r2SCAN gives a (301)-oriented Cs2CdSnTe4 surface (I-42m) a surface formation energy of 0.25 J m-2.